DFT results

Compound & Space group & Case & Theory & Remark & a$_{iso}$(¹⁷O) [MHz] & b(¹⁷O) in A∥ = a + 2b [MHz] & ¹⁷O C$_Q$ [MHz] & Voronoi spin population of the atom [electrons] \\
\hline
α-quartz SiO$_2$ & P3$_2$21, trigonal & As$_{Si}$-B$_{Si}$ complex, charge +1, spin 1/2, about C1 symmetry, nucleus: O with 2 Si at 1.61 to 1.63 Å, 4.72 Å from the atom with the most spin & DD-PBE0 on HSE06 geometries & HSE06, which gave the structure, may spread the hole too far & -4.45 & -1.32 & -5.74 & 0.006 \\
monoclinic HfO$_2$ & - & F$_{O}$-v$_{O}$ complex, charge -2, spin 1/2, on the O site with 4 Hf at a mean 2.20 Å and the O site with 3 Hf at a mean 2.08 Å, about C1 symmetry, nucleus: O with 4 Hf at 2.08 to 2.26 Å, 2.13 Å from the atom with the most spin & PBEsol on HSE06 geometries & - & -2.98 & -4.48 & -1.06 & 0.064 \\